Calculated properties

Crystal	Case	Method	Remark	Result
clean monoclinic HfO₂(001) surface	etch step CH2F2(g) → CH2F (on 1 Hf and 1 O) + F (on 2 Hf), with the surface's Hf-O parted (CH2F2 breaking its C-F bond), 1.06 nm² surface cell	r2SCAN+rVV10	not checked against measurements; the surface is metastable, as it has a lower form	E_ads of the reactant prior to reaction (more negative = stronger binding) -0.83 eV; energy change from the separated reactants to the product -3.52 eV
α-cristobalite SiO2(101) with 4.9 NH2 per nm²	reaction N-H* + WF6 → N-WF5* + HF (first ligand exchange), 1.63 nm² cell	r2SCAN+rVV10	not checked against measurements; the surface is metastable, as it has a lower form	E(pre-reaction complex) − E(surface) − E(gas-phase reactant) -0.93 eV; E(separated products) − E(separated reactants) 0.31 eV; final-state energy with the by-product desorbed, referenced to the isolated reactants (best site found) 0.17 eV; ΔE (separated reactants → adsorbed products, before desorption) -0.49 eV; desorption energy of the gas-phase product 0.81 eV
H/Ge(111) at a coverage of one H on every top-layer Ge atom	etch step (*Ge)SiCl3 + H2O(g) → *GeH + SiCl3(OH)(g) (H2O breaking the last Si-Ge back bond), 1.25 nm² surface cell	r2SCAN+rVV10	not checked against measurements	E_ads = E(surface + reactant) − E(surface) − E(reactant) -0.22 eV; E(separated products) − E(separated reactants) -0.49 eV; energy of the adsorbed products relative to the separated reactants -0.80 eV; desorption energy of the gas-phase product 0.30 eV
Si(100) p(2×2) with buckled dimers and no adsorbates	reaction SiH2I2 → SiH2I* + I* (dissociative adsorption), 1.18 nm² supercell	RPBE//r2SCAN+rVV10	not checked against measurements	E(pre-reaction complex) − E(surface) − E(gas-phase reactant) 0.02 eV; relative energy of the product (non-interacting reactants taken as zero) -1.89 eV
non-crystalline Si₃N₄ with areal densities of 4.3 fluorine atoms/nm² and 4.3 NH groups/nm²	etch step H(g) → H (on the site's neighbour N), with none of the surface's bonds parted (the first reaction of H• near the Si-N back bond (to *NH) of (*N)2(*NH)SiF), near the site: one N that starts bonded to H at 1.01, Si at 1.69 and Si at 1.71 Å, 1.16 nm² cell	HSE06-D3(BJ)//r2SCAN+rVV10 with a CCSD(T) cluster correction	not checked against measurements; one patch of a glass that a learned potential made; one site of one small amorphous model; the surface is metastable, as it has a lower form	E_ads = E(surface + reactant) − E(surface) − E(reactant) -0.01 eV
adsorbate-free AlN(11-20)	reaction AlCl3(g) → AlCl2* + Cl* (dissociative adsorption; AlCl2 goes to the N atom and Cl to the Al atom) at two bonded surface atoms (bare Al and bare N), 1.07 nm² supercell	RPBE//r2SCAN+rVV10	not checked against measurements	E(pre-reaction complex) − E(surface) − E(gas-phase reactant) -2.36 eV; relative energy of the product (non-interacting reactants taken as zero) -1.10 eV
hydroxylated α-Al₂O₃(0001) surface bearing 15.3 bridging OH per nm²	reaction O-Al(NMe2)2* + H2O → O-Al(NMe2)(OH)* + HNMe2 (co-reactant's ligand exchange; following O-H* + Al(NMe2)3 → O-Al(NMe2)2* + HNMe2; the grafted Al is bonded to one O and one OH of the surface), 1.37 nm² supercell	rev-vdW-DF2//r2SCAN+rVV10	not checked against measurements	E(pre-reaction complex) − E(surface) − E(gas-phase reactant) -0.65 eV; E(separated products) − E(separated reactants) -0.54 eV; final-state energy with the by-product desorbed, referenced to the isolated reactants (best site found) -0.60 eV; ΔE (separated reactants → adsorbed products, before desorption) -1.28 eV; desorption energy of the gas-phase product 0.74 eV
clean GaP(110) slab	etch step *PH + HCl(g) → Cl (on 1 Ga) + *PH-H (HCl splitting its H-Cl bond; once the site has reacted with 1 HCl), 1.25 nm² surface cell	HSE06-D3(BJ)//r2SCAN+rVV10	not checked against measurements	E_ads of the reactant prior to reaction (more negative = stronger binding) -0.84 eV; energy change from the separated reactants to the product -0.55 eV
GaN(0001) with Cl:Ga(top) = 3:4	ligand transfer Cl* + Zn(C2H5)2 → C2H5* + ZnCl(C2H5), which hands C2H5 to a top Ga atom (originally bonded to 3 N and 2 Cl), 1.05 nm² surface cell	RPBE//r2SCAN+rVV10	not checked against measurements; the polar slab has an unscreened field	E_ads of the reactant prior to reaction (more negative = stronger binding) 1.25 eV; reaction energy before product desorption, relative to the separated reactants 1.18 eV
amorphous InGaZnO4 with 6.9 OH per nm²	reaction O-WCl4* + H2O → O-WCl3(OH)* + HCl (co-reactant's ligand exchange; following O-H* + WCl5 → O-WCl4* + HCl; the grafted W is bonded to one O and one OH of the surface), 1.16 nm² cell	HSE06-D3(BJ)//r2SCAN+rVV10	not checked against measurements; its electronic state is in doubt; one patch of a glass that a learned potential made; the reference surface relaxed to a lower form; the starting fragment isn't quite the equation's	adsorption energy before reaction, E(adsorbed) − E(separated) -0.96 eV
Si₀.₅Ge₀.₅(100)-(2×1):H (one H per dimer atom)	etch step (*Ge)2(*SiH)Ge• + CF4(g) → (*Ge)2(*SiH)GeF + CF3(g) (the dangling bond taking F from CF4), 1.22 nm² surface cell	rev-vdW-DF2//r2SCAN+rVV10	not checked against measurements; one random arrangement of the alloy	E_ads = E(surface + reactant) − E(surface) − E(reactant) -0.16 eV; E(separated products) − E(separated reactants) 0.70 eV; energy of the adsorbed products relative to the separated reactants 0.52 eV; desorption energy of the gas-phase product 0.18 eV